Simulation summary

crystal	case	theory	remark	Ir 4f7/2 binding energy (referenced to the Fermi level, calibrated to one measured line) [eV]	Ir 4f7/2 binding energy shift relative to the substrate peak [eV]
(2×2)-O_fcc/Ir(111) at θ_O = 0.25	surface Ir atom (bonded to 9 Ir, and to N of the adsorbate; 1.1 Å below the adsorbate-free surface's top heavy atom) beside intact adsorbed trisilylamine, at a coverage of 0.98/nm²	RPBE ΔSCF on r2SCAN+rVV10 geometries	its lab check passed, but had no case like this; at best metastable, as a reacted form is lower	60.33	-0.47